Computed values

Ga2AlNP2 (Cm), neutral Al-on-P antisite (site 2 of 4), 36-atom cell by DFT-PBEsol => calculated gap between filled and empty levels 0.000 eV